| compound | space group | method | lowest optical phonon at the zone centre (negative if imaginary) [cm⁻¹] |
|---|---|---|---|
| Sn2PbSi5 | Cmm2, No. 35 | PET-OMat-S (machine-learned potential) | 45.06 |